First-principles data

crystal & space group & case & theory & remark & electron affinity (EA) [eV] \\
\hline
ordered GaP0.4As0.2Sb0.4 & #44 & (100)-oriented surface, 8.1 Å thick & HISS & - & 3.83 \\
NbSeSI2 & P-1 & sheet, 2 layers & HSE06+D3 & - & 3.49 \\
In2Te5(II) & C2/c & sheet, 2 layers & HSE12 & - & 3.94 \\
Bi2Se2Te & - & freestanding sheet & DFT-LDA & doubtful & 4.74 \\